compound  space group  case  theory  remark  result
an O vacancy near the interface of Hf0.5Zr0.5O2/SiO2 on Si(001)  -  2.7 Å into the amorphous Hf0.5Zr0.5O2 from interface 2, the first interface of SiO2 with Hf0.5Zr0.5O2, at a site bonded to 1 Hf + 2 Zr  HSE06  one site in one model; a metastable level; this method missed its lab check  mass-weighted atomic displacement on charge capture or emission, ΔQ (+1/0) 3.9 amu^½ Å
diamond cubic Si  -  substitutional As dopant complexed with interstitial N, spin-polarized, total moment 1 μB at charge state +1 and 0 μB at charge state 0  DD-r²SCAN  one charge is never the lowest (negative U)  mass-weighted structural difference ΔQ = (Σ m_i ΔR_i²)^½ between charge states +1 and 0 2.34 amu^½ Å; ΔR_max between charge states +1 and 0 0.16 angstrom
α-GaN  -  F at the N position complexed with S at the N position, N↑ − N↓ equivalent to 0 μB at q = +3 and 1 μB at q = +2, higher-lying local minimum at q = +3  DD-r²SCAN  one charge is never the lowest (negative U); the pair isn't bound at some charges  mass-weighted structural difference ΔQ = (Σ m_i ΔR_i²)^½ between charge states +3 and +2 4.13 amu^½ Å; ΔR_max between charge states +3 and +2 0.65 angstrom
hafnon (HfSiO4)  -  Mn at the Hf position, spin-polarized, total moment 4 μB at charge state +1 and 3 μB at charge state 0  HISS  the spin is unsure  mass-weighted structural difference ΔQ = (Σ m_i ΔR_i²)^½ between charge states +1 and 0 2.78 amu^½ Å; ΔR_max between charge states +1 and 0 0.16 angstrom
2H-WS2  -  W vacancy defect, spin-polarized, total moment 2 μB at charge state -2 and 1 μB at charge state -3  DD-r²SCAN  the spin is unsure; an unsure charge correction  mass-weighted structural difference ΔQ = (Σ m_i ΔR_i²)^½ between charge states -2 and -3 1.38 amu^½ Å; ΔR_max between charge states -2 and -3 0.05 angstrom
HfZrO4  Pc  interstitial N, net spin 1 μB at charge +2 and 0 μB at charge +1, in a metastable form at charge +1  HSE06  -  mass-weighted structural difference ΔQ = (Σ m_i ΔR_i²)^½ between charge states +2 and +1 2.66 amu^½ Å; ΔR_max between charge states +2 and +1 0.25 angstrom
rock-salt MgO  -  C at the O position, N↑ − N↓ equivalent to 1 μB at q = +3 and 2 μB at q = +2, higher-lying local minimum at q = +3  HISS  it has rearranged away from the named sites; one charge is never the lowest (negative U)  mass-weighted structural difference ΔQ = (Σ m_i ΔR_i²)^½ between charge states +3 and +2 5.71 amu^½ Å; ΔR_max between charge states +3 and +2 1.07 angstrom
rutile SnO2  -  Ni at the Sn position, spin-polarized, total moment 3 μB at charge state -1 and 2 μB at charge state -2  r2SCAN  the spin is unsure  mass-weighted structural difference ΔQ = (Σ m_i ΔR_i²)^½ between charge states -1 and -2 0.88 amu^½ Å; ΔR_max between charge states -1 and -2 0.07 angstrom